Simulation summary

calcium palladium germanide (Ca2Pd2Ge) (C2/c, monoclinic)
functional: r2SCAN meta-GGA
bulk modulus K: 68 GPa

dihafnium sulfide (Pnnm, orthorhombic)
functional: r2SCAN meta-GGA
bulk modulus K: 144 GPa